Simulation summary

With r2SCAN+rVV10, we obtain for KNaSe (Pnma) a field gradient Vzz (K) of 1.14 ×10²¹ V/m², a field gradient's asymmetry (K) of 0.16, a quadrupole coupling size (K) of 1.66 MHz, a highest NQR line (K) of 0.835 MHz, a field gradient Vzz (Na) of 0.23 ×10²¹ V/m² and a field gradient's asymmetry (Na) of 0.04. With r²SCAN, we obtain for Ca2MgScSe4 (P2/m) a field gradient Vzz (Mg) of 0.19 ×10²¹ V/m², a field gradient's asymmetry (Mg) of 0.63, a quadrupole coupling size (Mg) of 0.920 MHz, a highest NQR line (Mg) of 0.259 MHz, a field gradient Vzz (Sc) of 0.62 ×10²¹ V/m² and a field gradient's asymmetry (Sc) of 0.62.